{"formula": "amorphous SiO2 with 1.4 free OH per nm²", "case": "reaction Si* + TiF4(g) → [1 Ti in Si's place]* + SiF4(g) at a top Si atom (originally bonded to 4 O), 1.45 nm² cell", "xc": "ωB97M-V//r2SCAN+rVV10", "remark": "not checked against measurements; one patch of a glass that a learned potential made; the site is in a strained three-membered ring; the surface is metastable, as it has a lower form", "reaction energy of the conversion [eV]": -0.37}
{"formula": "hexagonal lanthanum(III) oxide", "sg": "#164", "case": "Ge_La", "xc": "r2SCAN with HSE06 band edges", "remark": "such peaks were too low in GaN; this method missed its lab check on levels", "emission peak if radiative (hole capture at charge -1) [eV]": 1.65}
{"formula": "m-HfO2 (-212) twin boundary", "xc": "r2SCAN", "remark": "may depend on the cell's size", "shortest Hf-Hf distance [Å]": 3.06, "shortest Hf-O distance [Å]": 1.98, "shortest O-O distance [Å]": 2.42}
{"formula": "reaction RuCp2* + O* → Ru(Cp)* + cyclo[CH(O)CHCHCHCH]* on Ru(0001)", "xc": "harmonic transition-state theory on RPBE//rev-vdW-DF2", "remark": "the path may rise further; only an estimate, as no saddle converged", "log10 of the forward rate constant in s⁻¹ (200 °C, per site at unit coverages)": -2.0, "log10 of the forward rate constant in s⁻¹ (300 °C, per site at unit coverages)": 0.5, "log10 of the forward rate constant in s⁻¹ (400 °C, per site at unit coverages)": 2.2, "log10 of the backward rate constant in s⁻¹ (300 °C, per site at unit coverages)": -3.3}
{"formula": "fcc Al Σ33(441)/[1-10] symmetric tilt boundary", "xc": "RPBE", "remark": "not checked against measurements", "work of separation [J/m²]": 1.35}
{"formula": "CF3C(O)CC(O)CFO adsorbate on Cu(111)", "xc": "r2SCAN+rVV10//rev-vdW-DF2", "remark": "the same calculation in rev-vdW-DF2 missed its lab check", "formation energy (against H2O(g), CH4(g), HF(g) and H2(g)) [eV]": 10.46}
{"formula": "otherwise H-terminated Si(001)-(2×1)", "case": "reaction AsH2* + H* → AsH* + H2(g) (elimination from an adsorbed fragment; the group's H leaves with the other site's H) at the two atoms of one dimer (Ge-AsH2 and Ge-H), 2.36 nm² cell", "xc": "HSE06-D3(BJ)//r2SCAN+rVV10", "remark": "not checked against measurements", "reaction energy (to the separated products, at the best site found) [eV]": 0.93}
{"formula": "a free-standing (011) film of 8 cation layers cut from polar orthorhombic (Pca21) Hf0.5Zr0.5O2", "case": "polar axis c, Hf and Zr in alternate planes, with 3 × (O replaced by 2 F) on each face per 37 Å² cell", "xc": "LDA on r2SCAN+rVV10 geometries", "remark": "not checked against measurements; includes the effect of the field from its faces' net charge", "excess energy per surface area (mean of both faces, relative to the crystal and free HF and H2O at 0 K) [J/m²]": -0.781, "energy relative to the bulk monoclinic (P21/c) phase and free HF and H2O at 0 K [meV per cation]": -185.2}
{"formula": "pair of neutral K and Au atoms in vacuum", "case": "lowest electronic state found, relative to the separate atoms", "xc": "scalar-relativistic Hartree-Fock", "remark": "not checked against measurements", "interaction energy (1.3 Å apart) [eV]": 46.41, "interaction energy (1.4 Å apart) [eV]": 31.39, "interaction energy (1.5 Å apart) [eV]": 21.40, "interaction energy (1.6 Å apart) [eV]": 14.70, "interaction energy (1.8 Å apart) [eV]": 6.983, "interaction energy (2 Å apart) [eV]": 3.138}
{"formula": "titanium(III) nitride (TiN)", "sg": "#225", "case": "vacancy-mediated migration of cobalt, on Ti's site, paired with a vacancy of Ti", "xc": "r2SCAN", "remark": "not checked against measurements", "solute-vacancy binding energy (positive if they attract) [eV]": 0.03}
{"formula": "zinc blende Al0.67Sc0.33N doped with 16.7% B on the cation sites", "case": "stress-free, one quasi-random Al24Sc16B8N48 cell", "xc": "HSE06 on r2SCAN+rVV10 geometries", "remark": "not checked against measurements", "highest filled level relative to the wurtzite phase's (aligned at the anions) [eV]": 0.33, "lowest empty level relative to the wurtzite phase's (aligned at the anions) [eV]": -0.31}
{"formula": "a-InGaZnO4 (low density, 5.24 g/cc)", "case": "Ga atom (neighbours O at 1.75, 1.80 and 1.80 Å; nearest metal Zn at 2.78 Å; 2.29 Å from the defect) at an O vacancy (charge +2; the missing O was bonded to 2 Ga and 1 Zn; nearest metals Ga at 2.3 Å, Ga at 2.8 Å, Zn at 3.4 Å and In at 4.0 Å)", "xc": "r2SCAN ΔSCF", "remark": "not checked against measurements; a learned potential made the glass; without the cell's charged background, about 0.2 eV higher per unit of positive charge", "core-level Ga 2p binding-energy shift (relative to its element's mean in the defect-free film) [eV]": 0.93}
{"formula": "amorphous indium gallium zinc oxide with an atomic ratio of In:Ga:Zn = 2:1:2", "case": "O atom (bonded to 1 In, 1 Ga and 1 Zn at 1.91 to 2.07 Å), defect-free, quenched sample 1", "xc": "r2SCAN", "remark": "such values missed their lab check; a learned potential made the glass", "quadrupole coupling C_Q of ¹⁷O [MHz]": 5.48, "field-gradient asymmetry η": 0.27}
{"formula": "clean, unfunctionalized surface of amorphous Al2O3", "case": "MoO2Cl2 adsorbed on a full inhibitor layer of (dimethylamino)trimethylsilane (bound by SiMe3(NMe2) → SiC4H12N* + CH3*; 0.9 per nm²), 1.11 nm² cell", "xc": "transition-state theory on HSE06-D3(BJ)//r2SCAN+rVV10", "remark": "not checked against measurements; one patch of a glass that a learned potential made; with estimated vibrations", "Arrhenius activation energy of molecular desorption (400 °C) [eV]": 1.55, "log10 of the rate constant of molecular desorption in s⁻¹ (250 °C)": 4.0, "log10 of the rate constant of molecular desorption in s⁻¹ (400 °C)": 7.3, "log10 of the rate constant of molecular desorption in s⁻¹ (550 °C)": 9.4}
{"formula": "β-carborundum", "case": "Hf_C", "xc": "r2SCAN with HSE06 band edges", "remark": "a charge may not be stable; such peaks were too low in GaN", "emission peak if radiative (hole capture at charge +1) [eV]": 1.21}
{"formula": "amorphous In-Zn-O with In:Zn = 2:1", "case": "H atom (neighbours Zn at 1.56 Å (which has 3 O), In at 1.99 Å (3 O), In at 2.36 Å (5 O); nearest O at 2.53 and 2.54 Å) at an O vacancy holding one H (charge -1; as H on metal; the missing O was bonded to 3 In and 1 Zn; nearest metals In at 1.8 Å, In at 2.0 Å, Zn at 2.1 Å, In at 3.2 Å and In at 3.4 Å)", "xc": "r2SCAN", "remark": "such values missed their lab check, which had only other elements; a learned potential made the glass; it may ionize in a larger cell; metals trap two of the electrons, and in HSE06 such forms are almost never as stable as charge +1; includes a lasting rearrangement of the glass", "quadrupole coupling C_Q of ²H [MHz]": 0.062, "field-gradient asymmetry η": 0.59}